Calculated properties

[HSE06] B4 ZnO, F(O)–V(Zn) center, charge 0, spin 1/2, about C1 symmetry, nucleus: Zn with 4 O at 1.94 to 2.00 Å, 2.0 Å from the atom with the most spin, the lower in isotropic coupling's size of 2 such: quadrupole coupling eQVzz/h of ⁶⁷Zn = 17.2 MHz, field-gradient asymmetry η = 0.47, net spin on the atom (in its Voronoi cell) = 0.005 electrons, net s spin on the atom (in its PAW sphere) = -0.005 electrons, net p spin on the atom (in its PAW sphere) = -0.006 electrons, net d spin on the atom (in its PAW sphere) = 0.016 electrons